Formula & Space group & Case & Functional & Remark & ¹³C isotropic hyperfine parameter a$_{iso}$ [MHz] & Dipolar part of the ¹³C hyperfine interaction, (A∥ − A$_{iso}$)/2 [MHz] & Integrated spin magnetization in the atom's Voronoi volume [electrons] \\
\hline
4H-SiC & P6$_{3}$mc, hexagonal & cadmium substitutional on silicon, 4H polytype, charge -1, spin 1/2, on the hexagonal site of Si, about C1 symmetry, nucleus: C with 3 Si at 1.84 to 1.85 Å and 1 Cd at 2.22 Å, with the most spin & PBEsol on HSE06 geometries & - & 25.1 & 31.1 & 0.326 \\
C & Fd-3m & vacancy of C next to a vacancy of C, charge -1, spin 1/2, about Cs symmetry, nucleus: C with 3 C at 1.50 Å, 2.64 Å from the atom with the most spin & PBEsol on HSE06 geometries & may be spin-contaminated & 164 & 29.8 & 0.293 \\